hybrid DFT (HSE06) run on 4H-SiC [P63mc], Mg on Si's site next to Ti on Si's site, in its lowest form at each charge (remark: not checked against measurements) finished: transition level above the valence band top at a hydrostatic volume change of -1.5% (-1/-2) = 1.149 eV, transition level above the valence band top at a hydrostatic volume change of +1.5% (-1/-2) = 1.132 eV, transition level above the valence band top at -2% biaxial strain in the (001) plane (-1/-2) = 1.132 eV, transition level above the valence band top at +2% biaxial strain in the (001) plane (-1/-2) = 1.004 eV, transition level above the valence band top at -1% strain under uniaxial stress along [100] in the most favourable orientation (-1/-2) = 1.091 eV, transition level above the valence band top at +1% strain under uniaxial stress along [100] in the most favourable orientation (-1/-2) = 1.121 eV
hybrid DFT (HSE06) run on c-indium oxide, complex of In-site Ga and In-site Mo (GaIn–MoIn), most favourable atomic arrangement for each defect charge (remark: the supercell may bias an open shell's anisotropy; its two charges lie on unlike sites or axes; not checked against measurements) finished: transition level above the valence band top at a hydrostatic volume change of -1.5% (+3/+2) = 1.563 eV, transition level above the valence band top at a hydrostatic volume change of +1.5% (+3/+2) = 1.711 eV, transition level above the valence band top at -2% biaxial strain in the (001) plane in the most favourable orientation (+3/+2) = 1.478 eV, transition level above the valence band top at +2% biaxial strain in the (001) plane in the most favourable orientation (+3/+2) = 1.690 eV, transition level above the valence band top at -1% strain under uniaxial stress along [110] in the most favourable orientation (+3/+2) = 1.634 eV, transition level above the valence band top at +1% strain under uniaxial stress along [110] in the most favourable orientation (+3/+2) = 1.664 eV
hybrid DFT (HSE06) run on monoclinic hafnium oxide, complex of Hf-site Mg and Hf-site Ta (MgHf–TaHf), most favourable atomic arrangement for each defect charge (remark: the supercell may bias an open shell's anisotropy; not checked against measurements) finished: transition level above the valence band top at a hydrostatic volume change of -1.5% (-1/-2) = 5.120 eV, transition level above the valence band top at a hydrostatic volume change of +1.5% (-1/-2) = 4.991 eV, transition level above the valence band top at -2% biaxial strain in the (001) plane (-1/-2) = 5.200 eV, transition level above the valence band top at +2% biaxial strain in the (001) plane (-1/-2) = 4.921 eV, transition level above the valence band top at -1% strain under uniaxial stress along [100] (-1/-2) = 5.103 eV, transition level above the valence band top at +1% strain under uniaxial stress along [100] (-1/-2) = 4.986 eV